{"compound": "Ca2Sb (calcium antimonide)", "space_group": "I4/mmm", "method": "r²SCAN+rVV10", "arithmetic mean of the phonon frequencies [1/cm]": 133, "Debye temperature from the mean phonon frequency [K]": 255, "largest phonon band gap [1/cm]": 0, "vibrational energy at 0 K [meV atom⁻¹]": 24.7, "c_V(298 K) [kJ/(kg K)]": 0.357}
{"compound": "indium gallium zinc oxide", "space_group": "Cmcm", "method": "r2SCAN meta-GGA", "u_rms(Ga) along a at 298 K [angstrom]": 0.074, "root-mean-square displacement of gallium atoms along b at 298 K [angstrom]": 0.064, "rms displacement of Ga along c at 298 K [angstrom]": 0.071, "u_rms(O) along a at 298 K [angstrom]": 0.093, "root-mean-square displacement of oxygen atoms along b at 298 K [angstrom]": 0.073, "rms displacement of O along c at 298 K [angstrom]": 0.076}
{"compound": "Ga5AgSe4S4", "space_group": "P-42m", "method": "r²SCAN + spin-orbit coupling", "remark": "The undoped crystal's own electrons and holes change the coefficient by 10 μV/K or more up to 10¹⁸ per cm³ at 900 K, and the second set's often at heavier doping and lower temperature too. Those values hang on the gap, and on giving electrons and holes the same relaxation time. r2SCAN usually makes a gap too narrow. HSE06 gives these bands a gap of 1.49 eV", "intrinsic Seebeck coefficient along the a axis at 600 K [uV/K]": -307, "intrinsic Seebeck coefficient along the a axis at 900 K [uV/K]": -190, "undoped c-axis Seebeck coefficient at 600 K [uV/K]": -833, "undoped c-axis Seebeck coefficient at 900 K [uV/K]": -601}
{"compound": "Ti3Si", "space_group": "P42/n", "system": "at 600 K", "method": "r2SCAN meta-GGA", "phonon frequency below which 50% of the heat is carried [1/cm]": 67, "phonon frequency below which 90% of the heat is carried [1/cm]": 149}
{"compound": "thallium formate", "space_group": "Pnna", "system": "electron transport", "method": "HSE06 + spin-orbit coupling", "thermopower at 900 K for a doping level of 1e+18 cm⁻³ [uV/K]": -686, "thermopower at 900 K for a doping level of 1e+19 cm⁻³ [uV/K]": -489, "thermopower at 900 K for a doping level of 1e+20 cm⁻³ [uV/K]": -299, "thermopower at 900 K for a doping level of 1e+21 cm⁻³ [uV/K]": -143}
{"compound": "post-perovskite calcium iridate", "system": "Ca 2p core level, reference: calcium, in space group 225", "method": "r2SCAN meta-GGA", "binding energy E_B (E_F = 0) [eV]": 344.94, "chemical shift of the core level [eV]": -1.26, "initial-state contribution to the binding energy shift [eV]": -3.00, "screening contribution to the core-level shift [eV]": 1.74}
{"compound": "AgCuS", "space_group": "Pnma", "method": "r2SCAN meta-GGA", "root-mean-square displacement of Ag along one axis at 298 K [angstrom]": 0.192, "root-mean-square displacement of Cu along one axis at 298 K [angstrom]": 0.146, "root-mean-square displacement of S along one axis at 298 K [angstrom]": 0.122}
{"compound": "chalcopyrite AgGaSe2", "space_group": "I-42d", "method": "r²SCAN + spin-orbit coupling", "remark": "The undoped crystal's own electrons and holes change the coefficient by 10 μV/K or more up to 10¹⁸ per cm³ at 900 K, and the second set's often at heavier doping and lower temperature too. Those values hang on the gap, and on giving electrons and holes the same relaxation time. r2SCAN usually makes a gap too narrow. HSE06 gives these bands a gap of 1.41 eV", "n_i at 600 K [per cm³]": 3.8e+15, "n_i at 900 K [per cm³]": 1.4e+17}
{"compound": "ordered Cd0.25Zn0.75O", "space_group": "Pmn21", "method": "r2SCAN meta-GGA", "remark": "signs depend on the cell's orientation", "piezoelectric strain constant d15 [pC/N]": 16.8, "piezoelectric strain constant d24 [pC/N]": 17.3, "piezoelectric strain constant d31 [pC/N]": 7.8, "piezoelectric strain constant d32 [pC/N]": 8.0, "piezoelectric strain constant d33 [pC/N]": -16.1}
{"compound": "Lu2CuS2O14Te2", "space_group": "P-1", "system": "at a temperature of 300 K", "method": "r2SCAN meta-GGA", "median speed of the phonons responsible for heat conduction along the easiest heat-flow direction [km/s]": 2.0, "median phonon scattering time for heat-carrying modes in the direction of best heat conduction [ps]": 9.3}
{"compound": "Zn4InGaO7", "space_group": "P63/mmc", "system": "O 1s core level, reference: IrO2, in space group 136", "method": "r2SCAN meta-GGA", "E_B referred to the valence-band maximum (VBM) [eV]": 528.85, "chemical shift of the core level [eV]": -1.15, "initial-state contribution to the binding energy shift [eV]": -2.66, "screening contribution to the core-level shift [eV]": 1.51}
{"compound": "beta-calcium tetraborate", "method": "r2SCAN meta-GGA", "most intense Raman peak [1/cm]": 645, "area % of the strongest Raman peak": 11, "absolute Raman scattering efficiency of the strongest line [×10⁻⁹ per cm per sr]": 4.7, "Raman efficiency (total) [×10⁻⁹ per cm per sr]": 42, "Tr(ε_∞)/3": 3.02}
{"compound": "Ag2CaGeS4", "space_group": "I222", "method": "r2SCAN meta-GGA", "n_a": 2.610, "refractive index for light polarized along the b axis": 2.342, "refractive index n_c (E ∥ c)": 2.553}
{"compound": "alpha-mercurous molybdate", "system": "free holes", "method": "r²SCAN + spin-orbit coupling", "thermopower at 600 K for a doping level of 1e+18 cm⁻³ [uV/K]": 638, "thermopower at 600 K for a doping level of 1e+19 cm⁻³ [uV/K]": 441, "thermopower at 600 K for a doping level of 1e+20 cm⁻³ [uV/K]": 255, "thermopower at 600 K for a doping level of 1e+21 cm⁻³ [uV/K]": 110}
{"compound": "Sr2ZrO4 (strontium zirconium oxide)", "space_group": "Pbam", "system": "free holes", "method": "r²SCAN + spin-orbit coupling", "largest ratio of power factor to scattering time at room temperature [×10¹⁰ W/(m K² s)]": 11, "largest ratio of power factor to scattering time at 600 K [×10¹⁰ W/(m K² s)]": 19, "largest ratio of power factor to scattering time at 900 K [×10¹⁰ W/(m K² s)]": 23}
{"compound": "BiAgSeS", "space_group": "P63mc", "method": "r²SCAN and r²SCAN+rVV10", "remark": "signs depend on the cell's orientation", "r51 (ionic) [pm/V]": 1.09, "r33 (ionic) [pm/V]": 0.72, "r13 (ionic) [pm/V]": -1.58}